Calculated properties

AgCuCo2F8 [Cmmm] was studied in r²SCAN+U, where its resistivity times mean free path along worst axis equals 186 ×10⁻¹⁶ Ω m² and its spin polarisation of current equals 100 %.